Computed values

Task: estimate the PBE result for hexagonal InN(10-10) surface (9.2 Å thick film) (remark: doubtful: it includes the strain energy of another functional's geometry).
Answer: surface formation energy 1.2 J/m^2

Q: What does PBE+D3 give for I_{Se} in tetragonal zinc selenide (ZnSe) (I-4m2, tetragonal) (-1% biaxial strain in the (001) plane, 1/16 doping) (remark: doubtful: it includes the strain energy of another functional's geometry)?
A: The substitution energy E_sub is 1.8 eV.

Task: estimate the HSE06+D3(BJ) result for an atomically thin sheet of monoclinic SnSSe (P21/m, monoclinic) (1-layer slab).
Answer: ionisation energy 6.7 eV

Task: estimate the PBE+D3(BJ) result for tetragonal K-Au-Sn compound KAu4Sn2 (I4/mcm, tetragonal).
Answer: density of states N(E) averaged over approximately EF ± 0.4 eV 0.350 states/eV per atom